First-principles data

I4/mcm Ir3Si(101) on a C2/m Y2Si2O7(110) substrate | r²SCAN+rVV10 | shortest interatomic distance across the interface 1.79 Å | interface dipole potential 0.92 eV
I4/mcm CoSn2(110) on a Cmce P(010) substrate | r²SCAN+rVV10 | shortest interatomic distance across the interface 2.19 Å | interface dipole potential 0.01 eV
Fm-3m TaN(100) on a F-43m AlSb(100) substrate | r²SCAN+rVV10 | shortest interatomic distance across the interface 2.01 Å | interface dipole potential -1.74 eV
Fd-3m ZrMo2(100) on an Amm2 BaTiO3(010) substrate | r²SCAN+rVV10 | shortest interatomic distance across the interface 2.05 Å | interface dipole potential -0.13 eV
Pm-3m Pd3Sn(110) on R-3c AlF3(10-14) | r²SCAN+rVV10 | shortest interatomic distance across the interface 2.32 Å | interface dipole potential -2.58 eV
P4/mmm NbRu(111) on a Cmc2_1 Ca3Ti2O7(100) substrate | r²SCAN+rVV10 | shortest interatomic distance across the interface 1.95 Å | interface dipole potential 1.56 eV
Fm-3m TbAs(100) on a Fd-3m MgAl2O4(100) substrate | r²SCAN+rVV10 | shortest interatomic distance across the interface 2.16 Å
P63/mmc Ti2AlC(0001) on I4/mmm Ba4Sb2O(001) | r²SCAN+rVV10 | shortest interatomic distance across the interface 2.65 Å | interface dipole potential 2.47 eV
P-3m1 Ta2C(0001) on a Fddd RuGa2(001) substrate | r²SCAN+rVV10 | shortest interatomic distance across the interface 2.57 Å | interface dipole potential 0.69 eV
P-3m1 Ag2F(01-11) on a Cc Cu2SiS3(010) substrate | r²SCAN+rVV10 | shortest interatomic distance across the interface 1.62 Å | interface dipole potential -0.53 eV
P6_3/mmc Ru(10-11) on a Pcca BiGaO3(010) substrate | r²SCAN+rVV10 | shortest interatomic distance across the interface 2.30 Å | interface dipole potential 2.09 eV
Fm-3m HfN(100) on an I-43d Th3P4(100) substrate | r²SCAN+rVV10 | shortest interatomic distance across the interface 2.58 Å | interface dipole potential -0.44 eV